- AlPt3Ta [Cmcm]: OFR2 volume per atom 16 Å^3/atom
- BaO3Zr [I4/mcm], (001) plane strained biaxially by +3%: r²SCAN-L E_strained − E_unstrained 23.57 meV per atom, mean in-plane stress σ∥ (positive = tensile) 8.692 GPa